First-principles data

Ca3Au2Al4 (C2/m) was studied in DFT-r2SCAN, where its worst-axis ρ0λ equals 30.1 ×10⁻¹⁶ Ω m².